We ran HSE06 on Zn substituting for Ga in BaPd3Ga4 (P4/mmm) (1 in 16) and found that its substitution energy is 0.37 eV. We ran GGA-PBEsol on Bi substituting for Po in YPo (Fm-3m) (25% Bi) and found that its electronic density of states near the Fermi level (within about 0.4 eV) is 0.557 states/eV per atom. We ran r2SCAN+rVV10 on trigonal Hf2TaSe3Te3 (No. 156) and found that its electronic density of states near the Fermi level (within about 0.4 eV) is 0.336 states/eV per atom. We ran HSE06 on rhombohedral La3SO3 (No. 148) and found that its calculated electronic band gap is 0.90 eV. When a neutral Si vacancy (next to 3 Ru and 6 Zr) in ZrRuSi (Cc) (36-atom cell) is calculated with optB88-vdW, the electronic density of states near the Fermi level (within about 0.4 eV) is 0.510 states/eV per atom. We ran PET-MAD-S 1.6 (machine-learned potential) on TiVGe (Pnma) and found that its atomic volume is 15.1 A^3/atom. When the (101) tetragonal AgCu9 surface (No. 83) (t_film = 12.2 Å) is calculated with HSE06, the work function φ is 4.21 eV. We ran r2SCAN+D3(BJ)-ATM on the (110) double perovskite CaHe2ZrF6 surface (t_film = 6.0 Å) and found that its E_surf is 0.56 J/m2.